When the neutral V_Sb defect in AuSb (space group Fm-3m) (32-atom supercell) is calculated with r²SCAN, the electronic DOS in a window of about ±0.4 eV centered on the Fermi energy is 0.485 states/eV per atom.
We ran HSE12s on half-Heusler CaAuBi and found that its calculated E_gap is 0.0 eV.
When the neutral Y_In defect in Y2ScInO (space group P4/mmm) (vs. pure elements, 30 atoms/cell) is calculated with LDA (remark: doubtful: it includes the strain energy of another functional's geometry), the defect formation energy is 2.6 eV.
We ran HSE on a neutral Sb vacancy (site 3 of 3) in Ga8PAs4Sb3 (space group Cm) (32-atom cell) and found that its calculated energy gap between occupied and unoccupied states is 0.000 eV.
We ran GGA-PBEsol on the neutral V_Mo defect in Ta3MoC2 (space group P3m1) (vs. pure elements, 24 atoms/cell) and found that its defect formation energy is 4.3 eV.
When a neutral Y-on-Mg antisite in Mg3Y3PtGa2 (space group P31m) (27-atom cell) is calculated with HSE, the electronic DOS in a window of about ±0.4 eV centered on the Fermi energy is 0.493 states/eV per atom.
When the Ag_Ta defect in trirutile-type NiTa2O6 (substitution level 1/8) is calculated with DD-RSH-CAM, the calculated maximum bandgap in the neighbourhood of the Fermi energy is 2.568 eV, the calculated energy gap between occupied and unoccupied states is 1.818 eV, the total spin moment per cell is 8 μ_B and the maximum atom-resolved spin moment is 1.850 μ_B.
We ran HSE on Ca4InSnGe4 (space group P4/m) and found that its electronic DOS in a window of about ±0.4 eV centered on the Fermi energy is 0.311 states/eV per atom.
When Ti4Mn16Al3Ga (space group P-43m) is calculated with r²SCAN, the volume is 12 Å^3/atom.
We ran r2SCAN+D3(BJ) on the Cl_F defect (1-fold site) in CsSbF4 (space group C2) (substitution level 1/16) and found that its substitution energy E_sub is 2.0 eV.
When the Pb_Bi defect in Sr5Bi3 (space group P63/mcm) (substitution level 1/12) is calculated with r²SCAN, the electronic DOS in a window of about ±0.4 eV centered on the Fermi energy is 0.262 states/eV per atom.
When the neutral Co_Hf defect (next to 12 Co, 3 Hf and 1 Nb) in Hf3NbCo8 (space group R3m) (36-atom supercell) is calculated with r²SCAN, the average outward relaxation of the first-neighbor shell around the defect is -0.054 Å and the largest displacement of a host atom is 0.330 Å.
We ran r²SCAN on the Ge_Si defect in Zn2SiO4 phase II (substitution level 1/4) and found that its unit cell dimension a is 7.048 Å, its c is 6.512 Å, its average bond length at the dopant site (4 nearest neighbors) is 1.760 Å and its per-atom volume change ΔV/V_0 is 1.653 %.
We ran HSE12 on the (10-10) surface of Sc6IrSb2 (space group P-62m) (13.2 Å film) (remark: doubtful: it includes the strain energy of another functional's geometry) and found that its E_surf is 0.9 J/m2.
We ran HSE on FrCsKNbO4 (space group I-4) (remark: doubtful: the cell and its end members may not have kept one structure) and found that its excess enthalpy over a mechanical mixture of I-42m FrK2NbO4 and I-42m FrCs2NbO4 is 0.813 meV atom⁻¹.
We ran optB86b-vdW on a (1 0 0) slab of MnAlSi (space group P4/nmm) (slab thickness = 9.5 Å) and found that its net magnetic moment μ is 0.6 μB per atom.
When RbMnSe2 (space group I-4m2) is calculated with r²SCAN, the electronic DOS in a window of about ±0.2 eV centered on the Fermi energy is 0.429 states/eV per atom, the average Fermi velocity is 3.296 10⁵ m/s, the spin polarization ratio near the Fermi energy is 100 % and the maximum atom-resolved spin moment is 4.074 μ_B.
When the Lu_Ca defect in CaWO4 (space group C2/c) (substitution level 1/4) is calculated with r2SCAN+D3(BJ)-ATM, the total spin moment per cell is 1 μ_B.
When K2CN2 (space group C2/m) is calculated with GGA-PBEsol, the E_form is -0.5 eV/atom.
When SrIn8 (space group I4/mmm) is calculated with LDA, the electronic DOS in a window of about ±0.4 eV centered on the Fermi energy is 0.445 states/eV per atom.
When the Rh_Si defect in beta-Si3N4 (substitution level 1/18) is calculated with MACE-MPA-0 (machine-learned potential), the substitution energy E_sub is 8.0 eV.
We ran vdW-DF-cx on a (10-10) slab of Mg3ZnAl3Ge2 (space group P-62m) (slab thickness = 17.5 Å) and found that its electronic DOS in a window of about ±0.2 eV centered on the Fermi energy is 0.300 states/eV per atom.
When the (010) surface of Ag3AuS2 (space group Ibam) (19.0 Å film) is calculated with MS1 (remark: doubtful: it includes the strain energy of another functional's geometry), the E_surf is 0.1 J/m2.
We ran HSE on the (11-20) surface of LiNbO2 (space group R3m) (7.2 Å film) and found that its calculated lowest direct band-gap energy E_dir is 1.060 eV.
When a (10-10) slab of Ta2W9Mo (approximately 8 Å thick, {211} in cubic notation, with cobalt replacing the outermost tungsten) is calculated with HSE12s, the net magnetic moment μ is 0.5 μB per atom.
We ran GGA-PBEsol on Ge3C2 (space group Imm2) and found that its E_form is 0.5 eV/atom.
When a neutral Ti vacancy in Sr2TiCrO6 (space group Fm-3m) (40-atom cell) is calculated with GGA-PBEsol, the electronic DOS in a window of about ±0.4 eV centered on the Fermi energy is 0.196 states/eV per atom, the spin polarization ratio near the Fermi energy is 86.20 %, the total spin moment per cell is 4 μ_B and the maximum atom-resolved spin moment is 1.435 μ_B.
When the neutral V_In defect in Sc3In2AlN6 (space group P-3m1) (36-atom supercell) is calculated with GGA-PBEsol (remark: doubtful), the total spin moment per cell is 0.212 μ_B and the maximum atom-resolved spin moment is 0.031 μ_B.
When Hg2Mg2BeSe3Te2 (space group Cm) is calculated with r²SCAN, the m_e* is 0.13 m₀.
When the Al_Pb defect (site 1 of 8) in Pb8S3Se3Te2 (space group Pm) (substitution level 1/16) is calculated with HSE, the calculated maximum bandgap in the neighbourhood of the Fermi energy is 0.970 eV and the calculated energy gap between occupied and unoccupied states is 0.000 eV.
We ran SevenNet-0 (machine-learned potential) on a (0 0 1) slab of Y4Ge2N (space group I4/mmm) (slab thickness = 22.6 Å) and found that its E_surf is 0.6 J/m2.
We ran evGW@r2SCAN on ScGaIn2N4 (space group Pm) and found that its calculated E_gap is 2.3 eV.